Simulation summary

Task: estimate the optB88-vdW//r2SCAN+rVV10 result for the reaction [C4H9S]* + MoCl5 → Cl* + [C4H9S]MoCl4* at a full inhibitor layer of butanethiol (bound by BuSH → C4H9S* + ½ H2; 5.3 per nm²), less one molecule per cell, on W(110) with a (2×1) overlayer of 0.5 ML O in threefold hollow sites (supercell area of 1.70 nm²) (remark: not checked against measurements; the reference layer relaxed to a lower form; the top may be a constrained point on the way into the layer).
Answer: transition-state energy relative to the separated reactants -1.06 eV

Q: What does HSE06-D3(BJ)//r2SCAN+rVV10 give for the reaction C3H9OSi* + H2O → C3H10OSi + OH* at a full inhibitor layer of (dimethylamino)trimethylsilane (bound by SiMe3(NMe2) + H* → SiC3H9* + C2H7N; 2.8 per nm²) on wz-CoO(0001) with 5.7 bridging OH nm⁻², as a model of the native oxide on cobalt (supercell area of 1.40 nm²) (remark: r2SCAN+rVV10 missed its lab check on layers' densities and losses)?
A: The ΔE<sub>r</sub> for forming the adsorbed products from the non-interacting reactants is -0.09 eV, the reaction energy to the fully separated products, referenced to the separated reactants is 0.99 eV, the reaction energy from the separated reactants to the separated products, with the surface annealed is 0.84 eV and the ΔE<sub>des</sub> (gaseous product) is 1.07 eV.

Task: estimate the transition-state theory on rev-vdW-DF2//r2SCAN+rVV10 result for the reaction Mo(CO)6 → Mo(CO)5* + CO* at a full inhibitor layer of pyrrole (bound by pyrrole → C4H4N* + ½ H2; 3.9 per nm²) on bare TiN(100) (1.78 nm² cell, gas at 10 Pa) (remark: not checked against measurements; from a constrained structure, not a true saddle; the inhibitors move aside, over an unknown barrier; with estimated vibrations).
Answer: decadic logarithm of the rate coefficient in s⁻¹ for reaction out of the adsorbed state at 250 °C -9.3

Q: What does optB88-vdW//r2SCAN+rVV10 give for MoO2Cl2 adsorbed on a full inhibitor layer of butanal (bound by butanal → C4H7O* + ½ H2; 3.8 per nm²) on bare Ru(0001) (1.57 nm² cell) (remark: not checked against measurements)?
A: The adsorption energy of the intact molecule, negative when bound is -1.49 eV.

Q: What does r2SCAN+rVV10 give for the reaction Si-H* + MoF6 → Si-F* + MoHF5 on Si<sub>0.5</sub>Ge<sub>0.5</sub>(100)-(2×1):H (1 H per dimer atom) (supercell area of 1.22 nm²) (remark: one random arrangement of the alloy)?
A: The d_Si-F (new bond, product state) is 1.61 Å.

Task: estimate the transition-state theory on HSE06-D3(BJ)//r2SCAN+rVV10 result for the reaction Mo(PhEt)2 → Mo(PhEt)* + PhEt (with further changes of bonds; Mo(PhEt)2 = bis(ethylbenzene)molybdenum) on dried a-SiO<sub>2</sub> with strained, exposed Si sites and 1.4 free OH/nm² (lateral cell area 1.45 nm², under 10 Pa of gas) (remark: not checked against measurements; one patch of a glass that a learned potential made; other bonds change too; the slab has a lower form).
Answer: Arrhenius activation energy for desorption of the gaseous product at 250 °C 0.67 eV and log10 of the first-order rate constant for desorption of the gaseous product in s⁻¹ at 250 °C 11.7

Task: estimate the optB88-vdW//r2SCAN+rVV10 result for tetrakis(dimethylamido)hafnium adsorbed on a full inhibitor layer of (dimethylamino)trimethylsilane (bound by SiMe3(NMe2) + H* → SiC3H9* + C2H7N; 3.1 per nm²) on hydroxylated monoclinic HfO2(-111), with 2.3 terminal OH and 2.3 bridging OH per nm² (1.31 nm² cell) (remark: not checked against measurements).
Answer: adsorption energy of the intact molecule, negative when bound -0.90 eV

Task: estimate the transition-state theory on r2SCAN+rVV10 result for H2 adsorbed on a full inhibitor layer of trimethoxy(propyl)silane (bound by Si(nPr)(OMe)3 → SiC5H13O2* + CH3O*; 1.3 per nm²) on bare TiSi<sub>2</sub> (C54) (001) (lateral cell area 1.57 nm², under 10 Pa of gas) (remark: this method missed its lab check on layers' densities and losses; the slab has a lower form).
Answer: log10(θ) at adsorption-desorption equilibrium for the intact molecule, 250 °C, reactions ignored -7.0